Formula  System  Theory  Remark  Ground-state Hf partial charge from intrinsic atomic orbitals [e]
amorphous Al2O3 with an amorphous HfO2 overlayer  Hf atom (bonded to 6 O at 2.05 to 2.27 Å and 1 F at 2.12 Å; bonded to the added F; 1.5 Å into the amorphous HfO2 from the interface) at an O vacancy with added F (charge +1; 0.1 Å into the amorphous Al2O3 from the interface) in a stack  HSE06  one small model of the interface; includes a wider rearrangement of the stack; atoms move off their sites  1.63
orthorhombic Hf0.5Zr0.5O2(100) on amorphous Al2O3  Hf atom (bonded to 6 O at 2.07 to 2.32 Å; 2.1 Å from the defect's centre; 1.1 Å into the orthorhombic Hf0.5Zr0.5O2 from the interface) at an O vacancy (charge 0; at the interface) in a stack  HSE06  one small model of the interface; the alloy is an ordered stand-in  1.35
bixbyite-In2O3(001)/a-Al2O3 heterostructure  added Hf atom (bonded to 6 O at 2.04 to 2.22 Å; 3.7 Å into the bixbyite In2O3 from the interface) at Hf on In's site with added H (charge +2; 3.6 Å into the bixbyite In2O3 from the interface) in a stack  HSE06  one small model of the interface  1.64
HfO2 layer on the (001) surface of silicon  Hf atom (bonded to 6 O at 1.99 to 2.52 Å; 2.8 Å from the defect's centre; 2.7 Å into the amorphous HfO2 from the interface) at an O vacancy (charge +2; 2.7 Å into the amorphous HfO2 from the interface) in a stack  HSE06  one small model of the interface; includes a wider rearrangement of the stack; atoms move off their sites  1.55